Calculations on the surface reaction SiH2_ads → SiH_ads + H_ads on single-crystal Mo(111) with harmonic transition-state theory on r2SCAN+rVV10//rev-vdW-DF2 (remark: the same calculation in rev-vdW-DF2 missed its lab check on barriers) yield a log10 of the forward rate constant in s⁻¹ at 200 °C of 12.3, a log10 of the forward rate constant in s⁻¹ at 300 °C of 12.5, a log10 of the forward rate constant in s⁻¹ at 400 °C of 12.6 and a log10 of the site-normalized backward rate constant in s⁻¹ at unit coverages, 300 °C of 8.7.

Calculations on the reaction NHNH* → 2 NH* on N/Ti-terminated TiN(100) with harmonic transition-state theory on rev-vdW-DF2 (remark: this method missed its lab check on barriers) yield a log10 of the forward rate constant in s⁻¹ at 200 °C of -2.1, a log10 of the forward rate constant in s⁻¹ at 300 °C of 0.8, a log10 of the forward rate constant in s⁻¹ at 400 °C of 2.8, a log10 of the site-normalized backward rate constant in s⁻¹ at unit coverages, 300 °C of -0.6 and a log10 of the reactive sticking probability at 300 °C of 0.0.

With harmonic transition-state theory on r2SCAN+rVV10//rev-vdW-DF2, we obtain for the reaction chain-C6* → CCCCC* + C* on Ru/Si-terminated CsCl-type RuSi(110) (chain-C6: a chain of bare carbon atoms) (remark: the same calculation in rev-vdW-DF2 missed its lab check on barriers; the surface itself rearranges; a much lower path may exist) a log10 of the forward rate constant in s⁻¹ at 200 °C of -9.5, a log10 of the forward rate constant in s⁻¹ at 300 °C of -5.6, a log10 of the forward rate constant in s⁻¹ at 400 °C of -2.8 and a log10 of the site-normalized backward rate constant in s⁻¹ at unit coverages, 300 °C of -1.4.

Calculations on the reaction chd* → cyclo[CH2CHCHCHCHCH]* + H* on Al-terminated Al3Ti(110) (chd: 1,3-cyclohexadiene) with harmonic transition-state theory on optB88-vdW//rev-vdW-DF2 (remark: the same calculation in rev-vdW-DF2 missed its lab check on barriers) yield a log10 of the forward rate constant in s⁻¹ at 200 °C of 4.3, a log10 of the forward rate constant in s⁻¹ at 300 °C of 5.8, a log10 of the forward rate constant in s⁻¹ at 400 °C of 6.9, a log10 of the site-normalized backward rate constant in s⁻¹ at unit coverages, 300 °C of 6.2 and a log10 of the reactive sticking probability at 300 °C of -4.0.

With harmonic transition-state theory on optB88-vdW//rev-vdW-DF2, we obtain for CH3NCH2* → CH3NCH* + H* on the Al-terminated RuAl(100) surface (remark: the same calculation in rev-vdW-DF2 missed its lab check on barriers) a log10 of the forward rate constant in s⁻¹ at 200 °C of 9.4, a log10 of the forward rate constant in s⁻¹ at 300 °C of 10.1, a log10 of the forward rate constant in s⁻¹ at 400 °C of 10.6, a log10 of the site-normalized backward rate constant in s⁻¹ at unit coverages, 300 °C of 9.3 and a log10 of the reactive sticking probability at 300 °C of 0.0.

Calculations on the reaction Ru(chd)(CO)3* → Ru(cyclo[CH2CHCHCHCHCH])(CO)3* + H* on Ru(0001) precovered with 5.0 O per nm² (1.59 nm² cell, chd: 1,3-cyclohexadiene) with harmonic transition-state theory on r2SCAN+rVV10//rev-vdW-DF2 (remark: the same calculation in rev-vdW-DF2 missed its lab check on clean surfaces' barriers; the barrier may be too high, as the path starts above the reactants' lowest state; may be too fast, as any rise to the separated fragments isn't counted) yield a log10 of the forward rate constant in s⁻¹ at 200 °C of 1.8, a log10 of the forward rate constant in s⁻¹ at 300 °C of 4.0, a log10 of the forward rate constant in s⁻¹ at 400 °C of 5.5 and a log10 of the unblocked reaction probability per gas-surface encounter at 300 °C (no blocking by the layer) of 0.0.

With harmonic transition-state theory on optB88-vdW//rev-vdW-DF2, we obtain for Al(CH3CH(CH2)CH3)Br2(ad) → Al(CH3CH(CH2)CH3)Br(ad) + Br(ad) (γ-TiAl(110) slab, Al termination) (remark: the same calculation in rev-vdW-DF2 missed its lab check on barriers) a log10 of the forward rate constant in s⁻¹ at 200 °C of 11.5, a log10 of the forward rate constant in s⁻¹ at 300 °C of 11.7, a log10 of the forward rate constant in s⁻¹ at 400 °C of 11.8, a log10 of the site-normalized backward rate constant in s⁻¹ at unit coverages, 300 °C of 12.4 and a log10 of the reactive sticking probability at 300 °C of 0.0.

Calculations on the surface reaction CH3CH2CH2_ads → CH3CHCH2_ads + H_ads on single-crystal Rh(211) with harmonic transition-state theory on r2SCAN+rVV10//rev-vdW-DF2 (remark: the same calculation in rev-vdW-DF2 missed its lab check on barriers; the slab's lower magnetic state isn't used) yield a log10 of the forward rate constant in s⁻¹ at 200 °C of 12.9, a log10 of the forward rate constant in s⁻¹ at 300 °C of 12.8, a log10 of the forward rate constant in s⁻¹ at 400 °C of 12.8 and a log10 of the site-normalized backward rate constant in s⁻¹ at unit coverages, 300 °C of 6.8.

Calculations on the surface reaction C2H2_ads → CHC_ads + H_ads on single-crystal W(110) with harmonic transition-state theory on r2SCAN+rVV10//rev-vdW-DF2 (remark: the same calculation in rev-vdW-DF2 missed its lab check on barriers) yield a log10 of the forward rate constant in s⁻¹ at 200 °C of 1.9, a log10 of the forward rate constant in s⁻¹ at 300 °C of 3.9, a log10 of the forward rate constant in s⁻¹ at 400 °C of 5.4, a log10 of the site-normalized backward rate constant in s⁻¹ at unit coverages, 300 °C of 2.1 and a log10 of the reactive sticking probability at 300 °C of 0.0.

Calculations on Al(CH3)Cl2* → AlCl2* + CH3* on Al/Ir-terminated IrAl(110) with harmonic transition-state theory on r2SCAN+rVV10//rev-vdW-DF2 (remark: the same calculation in rev-vdW-DF2 missed its lab check on barriers; an earlier saddle may be higher; only an estimate, as no saddle converged) yield a log10 of the forward rate constant in s⁻¹ at 200 °C of 12.1, a log10 of the forward rate constant in s⁻¹ at 300 °C of 12.1, a log10 of the forward rate constant in s⁻¹ at 400 °C of 12.1, a log10 of the site-normalized backward rate constant in s⁻¹ at unit coverages, 300 °C of 9.8 and a log10 of the reactive sticking probability at 300 °C of 0.0.

With harmonic transition-state theory on r2SCAN+rVV10//rev-vdW-DF2, we obtain for the reaction cyclo[CCHCHCHCHCH]* → cyclo[CCCHCHCHCH]* + H* on Mo/Si-terminated tetragonal MoSi2(110) (remark: the same calculation in rev-vdW-DF2 missed its lab check on barriers) a log10 of the forward rate constant in s⁻¹ at 200 °C of 10.3, a log10 of the forward rate constant in s⁻¹ at 300 °C of 10.8, a log10 of the forward rate constant in s⁻¹ at 400 °C of 11.2 and a log10 of the site-normalized backward rate constant in s⁻¹ at unit coverages, 300 °C of 7.6.

With harmonic transition-state theory on optB88-vdW//rev-vdW-DF2, we obtain for CH3CH(CH3)CH3(a) → CH3CH(CH2)CH3(a) + H(a) on the Al-terminated (001) face of θ-CuAl2 (remark: the same calculation in rev-vdW-DF2 missed its lab check on barriers) a log10 of the forward rate constant in s⁻¹ at 200 °C of -2.7, a log10 of the forward rate constant in s⁻¹ at 300 °C of -0.1, a log10 of the forward rate constant in s⁻¹ at 400 °C of 1.7, a log10 of the site-normalized backward rate constant in s⁻¹ at unit coverages, 300 °C of 1.9 and a log10 of the reactive sticking probability at 300 °C of -11.7.

Calculations on the reaction step ScBr3* + Al(N(CH3)2)2* → ScBr2* + Al(N(CH3)2)2Br* on Al3Sc(111) with both Al and Sc in the terminating layer with harmonic transition-state theory on r2SCAN+rVV10//rev-vdW-DF2 (remark: the same calculation in rev-vdW-DF2 missed its lab check on barriers) yield a log10 k_fwd (s⁻¹ per site, unit coverages) at 200 °C of 3.6, a log10 k_fwd (s⁻¹ per site, unit coverages) at 300 °C of 5.0 and a log10 k_fwd (s⁻¹ per site, unit coverages) at 400 °C of 6.0.

With harmonic transition-state theory on rev-vdW-DF2, we obtain for the reaction Hacac* → acac* + H* on Co/Si-terminated CoSi(100) (Hacac: acetylacetone (enol), acac: acetylacetonate) (remark: this method missed its lab check on barriers) a log10 of the forward rate constant in s⁻¹ at 200 °C of 8.1, a log10 of the forward rate constant in s⁻¹ at 300 °C of 9.0, a log10 of the forward rate constant in s⁻¹ at 400 °C of 9.7, a log10 of the site-normalized backward rate constant in s⁻¹ at unit coverages, 300 °C of 5.4 and a log10 of the reactive sticking probability at 300 °C of 0.0.

With harmonic transition-state theory on rev-vdW-DF2, we obtain for the CCHCCHCO* fragmentation step giving CHCCHC* + CO* on an Co(0001) slab (remark: this method missed its lab check on barriers) a log10 of the forward rate constant in s⁻¹ at 200 °C of 7.8, a log10 of the forward rate constant in s⁻¹ at 300 °C of 8.8, a log10 of the forward rate constant in s⁻¹ at 400 °C of 9.6 and a log10 of the site-normalized backward rate constant in s⁻¹ at unit coverages, 300 °C of 1.5.

With harmonic transition-state theory on optB88-vdW//rev-vdW-DF2, we obtain for the CH3 + O → CH2 + OH reaction with all species adsorbed on Cu(111) (remark: the same calculation in rev-vdW-DF2 missed its lab check on barriers) a log10 k_fwd (s⁻¹ per site, unit coverages) at 200 °C of 1.6, a log10 k_fwd (s⁻¹ per site, unit coverages) at 300 °C of 3.6, a log10 k_fwd (s⁻¹ per site, unit coverages) at 400 °C of 5.0 and a log10 of the site-normalized backward rate constant in s⁻¹ at unit coverages, 300 °C of 5.1.